Compound & Case & Method & d$_{NN}$(Zr–Se) at q = +1 [Å] & Distance of the Zr atom from the lattice site, charge +1 [Å] \\
\hline
rhombohedral Bi$_{2}$Se$_{3}$ & Zr$_{Bi}$ defect & HSE06 & 2.68 & 0.18 \\